{"formula": "tin substituting for indium together with added fluorine near the amorphous HfO2/amorphous In2O3 interface", "case": "6.6 Å into the amorphous In2O3 from interface 1", "xc": "HISS", "remark": "one site in one model; the glass itself may hold the carrier; the passivant doesn't stay bonded at the defect; includes a wider rearrangement of the stack; involves a charge at which the stack's own anions bond to each other; the same calculation in HSE06 missed its lab check", "ε(+2/0) − E_VBM, a-In2O3 [eV]": 2.30}